First-principles data

When a sheet of ScSbSe2Te (two layers, parallel, Te over a deeper Se) is calculated with r2SCAN (remark: doubtful: the smearing may have much effect on the result), the electron affinity (EA) is 3.79 eV.

We ran PBE+D3(BJ) on a sheet of gallium sulfide GaS (two layers, turned 180°, S over a hollow) and found that its electron affinity (EA) is 3.88 eV.

When a sheet of MoTe2 (two layers, parallel, Te over Te) is calculated with HSEsol, the electron affinity (EA) is 3.74 eV.

When a sheet of WSSe (two layers, turned 180°, S over W) is calculated with PBE+D3(BJ) (remark: doubtful), the electron affinity (EA) is 3.29 eV.

When a sheet of AsSbSe2Te (two layers, turned 180°, Se over Se) is calculated with LDA (remark: doubtful), the electron affinity (EA) is 4.96 eV.

When a sheet of thallium oxide Tl2O is calculated with PBE+D3(BJ), the electron affinity (EA) is 3.79 eV.

We ran LDA on a sheet of tungsten oxide WO2 (two layers, turned 180°, O over O) and found that its electron affinity (EA) is 5.33 eV.

When a sheet of platinum telluride PtTe2 (two layers, turned 180°, Te over Te) is calculated with r2SCAN, the electron affinity (EA) is 4.30 eV.